Computed values

Q: What does r²SCAN give for a defect pair of the H interstitial and a S-on-As substitution in gallium arsenide (GaAs) (charge 0, C3v symmetry, atom: the defect's S, with 3 Ga as neighbours)?
A: The on-site force constant along the stiffest axis (all other atoms fixed) is 8.44 eV/Å², the on-site force constant along the intermediate principal axis (all other atoms fixed) is 8.44 eV/Å² and the on-site force constant along the softest direction (all other atoms fixed) is 4.55 eV/Å².

Q: What does r²SCAN give for Mo on W's site next to interstitial H in 2H-WS2 in P63/mmc (2H polytype, at the measured lattice, charge +1, Cs symmetry, atom: the defect's H, with 3 W as neighbours)?
A: The on-site force constant along the stiffest axis (all other atoms fixed) is 9.34 eV/Å², the on-site force constant along the intermediate principal axis (all other atoms fixed) is 9.26 eV/Å², the on-site force constant along the softest direction (all other atoms fixed) is 1.99 eV/Å² and the harmonic zero-point energy difference (H minus D) is 71 meV.

Task: estimate the r²SCAN result for Cl on Se's site next to a vacancy of Se in 2H-WSe2 in P63/mmc (2H polytype, at the measured lattice, charge 0, C1 symmetry, atom: the defect's Cl, with 3 W as neighbours).
Answer: on-site force constant along the stiffest axis (all other atoms fixed) 10.7 eV/Å², on-site force constant along the intermediate principal axis (all other atoms fixed) 10.0 eV/Å² and on-site force constant along the softest direction (all other atoms fixed) 9.98 eV/Å²

Task: estimate the r²SCAN result for a defect pair of an O vacancy defect and a N-on-O substitution in C-type scandia (charge -1, C1 symmetry, atom: the defect's N, with 4 Sc as neighbours).
Answer: on-site force constant along the stiffest axis (all other atoms fixed) 21.2 eV/Å², on-site force constant along the intermediate principal axis (all other atoms fixed) 14.4 eV/Å² and on-site force constant along the softest direction (all other atoms fixed) 12.0 eV/Å²

Q: What does r²SCAN give for a defect pair of a B-on-Be substitution and a B-on-Be substitution in wurtzite beryllium oxide (charge -1, C1 symmetry, atom: the defect's B with the longer distance to its nearest O, with 2 O and 1 B as neighbours)?
A: The on-site force constant along the stiffest axis (all other atoms fixed) is 39.5 eV/Å², the on-site force constant along the intermediate principal axis (all other atoms fixed) is 22.2 eV/Å² and the on-site force constant along the softest direction (all other atoms fixed) is 12.1 eV/Å².

Q: What does r²SCAN give for C on N's site next to P on Si's site in Si2N2O in Cmc21 (charge +1, C1 symmetry, atom: the defect's P, with 1 O, 2 N and 1 C as neighbours)?
A: The on-site force constant along the stiffest axis (all other atoms fixed) is 51.9 eV/Å², the on-site force constant along the intermediate principal axis (all other atoms fixed) is 46.5 eV/Å² and the on-site force constant along the softest direction (all other atoms fixed) is 45.3 eV/Å².

Q: What does r²SCAN give for a Be-on-Al substitution in alpha-aluminum oxide (charge +2, C3 symmetry, atom: the defect's Be, with 3 O as neighbours) (remark: the ground state's spin is unsure)?
A: The on-site force constant along the stiffest axis (all other atoms fixed) is 20.7 eV/Å², the on-site force constant along the intermediate principal axis (all other atoms fixed) is 20.5 eV/Å² and the on-site force constant along the softest direction (all other atoms fixed) is 5.89 eV/Å².

Q: What does r²SCAN give for a defect pair of a N-on-O substitution and a C-on-O substitution in m-zirconium dioxide (charge +1, at a 3-fold site of O, C1 symmetry, atom: the defect's N, with 1 C and 3 Zr as neighbours)?
A: The on-site force constant along the stiffest axis (all other atoms fixed) is 53.8 eV/Å², the on-site force constant along the intermediate principal axis (all other atoms fixed) is 14.9 eV/Å² and the on-site force constant along the softest direction (all other atoms fixed) is 7.43 eV/Å².

Q: What does r²SCAN give for a defect pair of a Si-on-La substitution and a N-on-O substitution in A-lanthana (charge +2, at a 4-fold site of O, C1 symmetry, atom: the defect's N, with 1 O, 1 Si and 3 La as neighbours)?
A: The on-site force constant along the stiffest axis (all other atoms fixed) is 27.6 eV/Å², the on-site force constant along the intermediate principal axis (all other atoms fixed) is 14.5 eV/Å² and the on-site force constant along the softest direction (all other atoms fixed) is 3.79 eV/Å².

Task: estimate the r²SCAN result for a defect pair of a B-on-Mg substitution and an Al-on-Mg substitution in magnesium oxide (MgO) (charge +2, Cs symmetry, atom: the defect's B, with 3 O and 3 Mg as neighbours).
Answer: on-site force constant along the stiffest axis (all other atoms fixed) 41.9 eV/Å², on-site force constant along the intermediate principal axis (all other atoms fixed) 41.1 eV/Å² and on-site force constant along the softest direction (all other atoms fixed) 17.1 eV/Å²

Task: estimate the r²SCAN result for N on O's site next to Sn on Hf's site in monoclinic HfO2 in P21/c (charge +2, at a 3-fold site of O, C1 symmetry, atom: the defect's N, with 1 O and 2 Hf as neighbours).
Answer: on-site force constant along the stiffest axis (all other atoms fixed) 30.6 eV/Å², on-site force constant along the intermediate principal axis (all other atoms fixed) 17.7 eV/Å² and on-site force constant along the softest direction (all other atoms fixed) 6.32 eV/Å²

Q: What does r²SCAN give for a defect pair of the N interstitial and a P-on-Si substitution in 4H-silicon carbide (4H polytype, charge +1, C1 symmetry, atom: the defect's N, with 1 C and 2 Si as neighbours)?
A: The on-site force constant along the stiffest axis (all other atoms fixed) is 53.6 eV/Å², the on-site force constant along the intermediate principal axis (all other atoms fixed) is 41.5 eV/Å² and the on-site force constant along the softest direction (all other atoms fixed) is 6.34 eV/Å².

Q: What does r²SCAN give for a defect pair of a Si-on-B substitution and a C-on-B substitution in h-boron nitride (at the measured lattice, charge 0, C1 symmetry, atom: the defect's C, with 3 N as neighbours)?
A: The on-site force constant along the stiffest axis (all other atoms fixed) is 71.0 eV/Å², the on-site force constant along the intermediate principal axis (all other atoms fixed) is 58.2 eV/Å² and the on-site force constant along the softest direction (all other atoms fixed) is 18.7 eV/Å².

Task: estimate the r²SCAN result for a defect pair of a Be-on-Ga substitution and an As-on-N substitution in gallium nitride (GaN) (charge +1, Cs symmetry, atom: the defect's Be, with 3 N and 1 As as neighbours) (remark: the structure may be metastable in r2SCAN; the structure changed as it relaxed).
Answer: on-site force constant along the stiffest axis (all other atoms fixed) 13.3 eV/Å², on-site force constant along the intermediate principal axis (all other atoms fixed) 12.8 eV/Å² and on-site force constant along the softest direction (all other atoms fixed) 10.6 eV/Å²

Task: estimate the r²SCAN result for interstitial Mg in diamond cubic Si in Fd-3m (charge +1, Td symmetry, atom: the defect's Mg, with 10 Si as neighbours) (remark: a nearby empty level may soften the modes too much; may depend on the cell's size and k-points).
Answer: on-site force constant along the stiffest axis (all other atoms fixed) 8.84 eV/Å², on-site force constant along the intermediate principal axis (all other atoms fixed) 8.67 eV/Å² and on-site force constant along the softest direction (all other atoms fixed) 8.64 eV/Å²

Task: estimate the r²SCAN result for a defect pair of a Zr-on-Al substitution and a B-on-Al substitution in aluminum nitride (AlN) (charge +1, C1 symmetry, atom: the defect's B, with 4 N as neighbours) (remark: the structure may be metastable in r2SCAN; the defect has a further local mode, which wasn't calculated).
Answer: on-site force constant along the stiffest axis (all other atoms fixed) 17.4 eV/Å², on-site force constant along the intermediate principal axis (all other atoms fixed) 15.4 eV/Å² and on-site force constant along the softest direction (all other atoms fixed) 13.4 eV/Å²